W2MoReS8 (P-6m2), under +1.5% shear between [1-100] and [0001] / PBE+D3(BJ) / avg. NN distance r_NN: 2.402 angstrom / shortest W nearest-neighbour distance: 2.406 angstrom / first-shell W bond distance (max.): 2.409 angstrom
LaHg5 (P6/mmm) / DFT (PBE) / enthalpy of formation: -0.14 eV per atom
Sn3GeSi6 (R3m) / PET-MAD-S 1.6 (machine-learned potential) / arithmetic mean of the Voigt and Reuss shear moduli: 36.68 GPa / Young's modulus (Voigt–Reuss–Hill average): 92.96 GPa / stiffness matrix element C11: 118.6 GPa / stiffness matrix element C12: 42.82 GPa / stiffness matrix element C13: 35.37 GPa / stiffness matrix element C33: 135.1 GPa
MnSbS2Br (C2/m), ferromagnetic (001) planes stacked antiferromagnetically / hybrid DFT (HSE06) / theoretical minimum vertical band gap: 2.191 eV / largest local spin magnetic moment μ_spin: 4.470 μ_B
ZnSnO2 (P4mm) / PBE+D3(BJ) (remark: doubtful) / average electron effective mass: 0.32 m_0
2H-WSe2 / optB88-vdW / lowest zone-center optical phonon frequency (negative if imaginary): 22.74 cm^-1
SmMn2Si2 (I4/mmm) / DFT (PBEsol) / near-Fermi-level density of states (DOS, window half-width ≈ 0.2 eV): 2.047 states/eV per atom / spin polarization around the Fermi energy: 60.93 % / largest local spin magnetic moment μ_spin: 5.245 μ_B
hexagonal close-packed Pt, (0001) in-plane biaxial strain of +1.5% / EAM (force field) / lowest zone-center optical phonon frequency (negative if imaginary): 60.28 cm^-1
Al2NbRu3 (P4/mmm) / MACE-MPA-0 (machine-learned potential) (remark: without LO-TO splitting) / ω_max(Γ): 346 cm^-1
tetragonal AgGaS2, (001) in-plane biaxial strain of +2% / DFT (PBE) / ε_⊥ (normal to the (001) plane): -2.817 %
V2RhCoGe2 (Pmn21) / DFT-LDA / near-Fermi-level density of states (DOS, window half-width ≈ 0.4 eV): 0.952 states/eV per atom
TaSiC2 (P3m1) / WC / near-Fermi-level density of states (DOS, window half-width ≈ 0.2 eV): 0.220 states/eV per atom